Q: What does DFT-HSE06 give for a substitutional carbon defect (C_O) near the interface of bixbyite In₂O₃(001) capped with amorphous Al₂O₃ (6.2 Å away from interface 1, within the bixbyite In₂O₃) (remark: one site in one model; a nearby site is lower; a lower state of another sort isn't counted; includes a wider rearrangement of the stack; an unsure charge correction; this method missed its lab check)?
A: The charge-transition level (+4/+2) above the valence band edge of bixbyite In₂O₃ is 2.38 eV.